Simulation summary

MGGAC predicts that the (010) surface plane of IrTi2Si2 (space group C2/m) (7.7 Å film) has a density of states within about 0.2 eV of the Fermi level of 0.733 states/eV per atom.

DFT (LDA) predicts that Ag3Ni2Co3 (space group Cmmm) has a formation energy of 0.39 eV per atom.